{"formula": "bare Cu(111)", "case": "surface Cu atom (bonded to 9 Cu, and to Sb of the adsorbate; level with the adsorbate-free surface's top heavy atom) beside reacted SbH3 (split into H2Sb (on Cu) and H (on Cu)), coverage 1.14 per nm²", "xc": "RPBE ΔSCF on r2SCAN+rVV10 geometries", "remark": "its lab check passed, but had no case like this; other products may be lower", "Cu 2p3/2 core-level binding energy relative to EF (calibrated against one experimental peak) [eV]": 932.92, "Cu 2p3/2 CLS relative to the substrate component [eV]": 0.11}
{"formula": "bare Cu2O(111)", "case": "surface Cu atom (bonded to H and O; 0.8 Å below the adsorbate-free surface's top heavy atom) beside reacted trisilylamine (split into H8NSi3 (on Cu and O) and H (on Cu)), coverage 0.81 per nm²", "xc": "PBEsol ΔSCF on r2SCAN+rVV10 geometries", "remark": "its lab check passed, but had no case like this; another termination may be more stable; the surface is metastable, as it has a lower form; its calibration, in a metal, may not carry over; other products may be lower; less sure for a transition metal in a compound", "Cu 2p3/2 binding energy (referenced to the vacuum level of the adsorbate-free surface, calibrated to one measured line) [eV]": 937.52}